Formula; Symmetry; System; Functional; Remark; Result
Cd₂OS; Cmc2₁, No. 36; -; DD-RSH-CAM; -; "computed largest spacing between adjacent energy levels near the Fermi level 1.415 eV; computed gap between the highest occupied and lowest unoccupied levels 1.415 eV"
CsHgBiF6; P312; (11-20) surface, 9.4 Å film; DFT-LDA; doubtful: it includes the strain energy of another functional's geometry; surface formation energy 0.42 J m⁻²
Sr₂FePbO₆; P2₁/c, No. 14; -; HSE; not the ground state; "electronic DOS in a window of about ±0.4 eV centered on the Fermi energy 0.018 states/eV per atom; max. atomic spin moment m_s 3.498 Bohr magnetons"
Ba2Rh; P-3m1; -; GGA-PBEsol; without LO-TO splitting; maximum zone-center phonon frequency (no LO-TO splitting) 108 cm⁻¹
Ag2CO3; P21/m; Mo substituting for Ag, 1 in 12; r²SCAN; -; "lattice parameter a 3.200 Å; lattice constant b 9.722 Å; lattice constant c 4.903 Å; average of the 3 shortest interatomic distances from the doping site 2.179 Å; lattice volume change on a per-atom basis 1.193 %"
Ni₄AuAl₃; P4/mmm, No. 123; indium incorporated on the aluminum sublattice (In(Al)) (site 1 of 3), 1 of 12 replaced; HSE; -; electronic DOS in a window of about ±0.4 eV centered on the Fermi energy 0.363 states/eV per atom
NbV4W5; P4/mmm; (110) surface, 6.5 Å film; r2SCAN+SOC; doubtful; electronic DOS in a window of about ±0.2 eV centered on the Fermi energy 0.986 states/eV per atom
ordered IrSbSe₀.₂₅S₀.₇₅; R3, No. 146; -; HSE; -; formation energy -0.67 eV/atom